Q: What does HSE06 give for AlPtRh2 (I-4m2)?
A: The DOS within ~0.4 eV of EF is 0.751 states/eV per atom.

Q: What does PBEsol+DMFT give for the (110) surface of Ta2WMn (Fm-3m) (6.6 Å film)?
A: The long-time d-shell moment in the paramagnet (maximum over sites) is 1.781 μ_B, the maximum instantaneous local moment of a d shell is 2.632 μ_B and the mass enhancement m*/m is 1.919.

Q: What does LDA give for AuCoCuSn3 (P-3m1) (remark: doubtful: it includes the strain energy of another functional's geometry)?
A: The formation energy per atom is -0.16 eV atom⁻¹.

Task: estimate the PBEsol result for P at the S position in Cs2I5STa (I4mm) (1 in 4).
Answer: ΔE_sub 2.76 eV